CoUS₃ (No. 62)
functional: r2SCAN
mean Bader effective charge Q_B of Co: 0.75 e
mean Bader effective charge Q_B of U: 2.12 e
mean Bader effective charge Q_B of S: -0.96 e

RbZrVF₇ (No. 63)
functional: r2SCAN+U
mean Bader effective charge Q_B of Rb: 0.93 e
mean Bader effective charge Q_B of Zr: 2.88 e
mean Bader effective charge Q_B of V: 1.68 e
mean Bader effective charge Q_B of F: -0.78 e

Ba₂AgAu₃Al₄ (No. 115)
functional: r2SCAN
mean Bader effective charge Q_B of Ba: 1.26 e
mean Bader effective charge Q_B of Ag: -1.01 e
mean Bader effective charge Q_B of Au: -2.23 e
mean Bader effective charge Q_B of Al: 1.29 e

TlMnSeF₂ (No. 123)
functional: r2SCAN
mean Bader effective charge Q_B of Tl: 0.74 e
mean Bader effective charge Q_B of Mn: 1.60 e
mean Bader effective charge Q_B of Se: -0.71 e
mean Bader effective charge Q_B of F: -0.81 e